{"formula": "TiV", "sg": "R-3m", "xc": "PET-MAD-S 1.6 (machine-learned potential)", "energy per atom referenced to the P6̄m2 structure [meV per atom]": 3.50}